Computed values

With WC, we obtain for trigonal Ga3As2Sb (P3m1, trigonal) (in the unit cell of In3As2Sb) a density of electronic states g(E) within roughly 0.2 eV on either side of the Fermi level of 0.066 states/eV per atom.

Calculations on GeCPb6 (Cm) with LAK yield a density of electronic states g(E) within roughly 0.2 eV on either side of the Fermi level of 0.405 states/eV per atom.